Lu-doped monoclinic HfO2 (P21/c) with Lu on 6.25% of cation sites and charge-compensating vacancies on 1.56% of O sites, zero pressure, one Hf30Lu2O63 SQS by PBEsol (remark: not checked against measurements) => relative energy with respect to the ferroelectric Pca2_1 phase -54.5 meV per formula unit
HF-assisted hydrolysis of the Si–Cl bond in SiH3-Cl in aqueous solution, 3 additional explicit H₂O, etchant at 1 mol L⁻¹, associative reaction path by ωB97M-V/SMD//B3LYP-D4 (remark: this method missed its lab check) => Gibbs free energy of activation ΔG‡ at 25 °C for the greatest climb from the reactants or any previously reached minimum 32.5 kJ mol⁻¹, log10 of the Eyring rate constant per bond (s⁻¹) at 25 °C and 1 M etchant 7.1, log_10 of the per-bond second-order Eyring rate constant (M⁻¹ s⁻¹) at 25 °C in the dilute limit 7.1
amorphous Si3N4 with 4.3 NH2 and 4.3 NH per nm², reaction NH2* + OctPO3H2 → C8H18O3P* + NH3 (OctPO3H2 = octylphosphonic acid), 2.33 nm² cell, gas at 10 Pa by transition-state theory on optB88-vdW//r²SCAN+rVV10 (remark: r2SCAN+rVV10 missed its lab check on sticking probabilities; its edge-sharing tetrahedra may be unusually reactive; one patch of a glass that a learned potential made; other bonds change too; the slab has a lower form; with estimated vibrations) => log10 of the site-normalised net rate (s⁻¹) at 150 °C, parallel reactions not considered 4.2, log10 of the site-normalised net rate (s⁻¹) at 250 °C, parallel reactions not considered 4.2, log10 of the site-normalised net rate (s⁻¹) at 350 °C, parallel reactions not considered 4.2, log10 of the site-normalised net rate (s⁻¹) at 450 °C, parallel reactions not considered 4.1
gas-phase reaction InH2(CF3) → InH(CF3) + H by CCSD(T)//PBE0-D3(BJ) (remark: not checked against measurements) => bond dissociation enthalpy at 298 K 298.4 kJ mol⁻¹
SiMe3(NHSiMe3) adsorbed on bare α-quartz SiO2(0001), closed by siloxane bridges, coverage 0.70 per nm², intact by r²SCAN+rVV10 (remark: not checked against measurements) => E_ad (negative values indicate attraction to the surface) -0.50 eV
a-Ga2O3, O atom (bonded to 3 Ga; 2.90 Å from the defect) at an O vacancy (charge 0; the missing O was bonded to 3 Ga; nearest metals Ga at 1.6 Å, Ga at 1.6 Å, Ga at 1.9 Å, Ga at 3.4 Å and Ga at 3.5 Å) by r²SCAN (remark: such values missed their lab check; a learned potential made the glass) => ¹⁷O quadrupolar coupling constant C_Q 6.23 MHz, EFG asymmetry parameter η 0.31
gas-phase reaction TeI → Te + I by ωB97M(2)//PBE0-D3(BJ) (remark: spin-orbit coupling is treated only roughly) => bond dissociation enthalpy at 298 K 178.0 kJ mol⁻¹
gas-phase dissociative ionization e⁻ + Ru(allyl)Br(CO)3 → Ru(allyl)(CO)3 + Br⁺ + 2 e⁻ by B2GP-PLYP-D3(BJ)//ωB97X-D3(BJ) (remark: not checked against measurements) => thermochemical threshold at 0 K 14.69 eV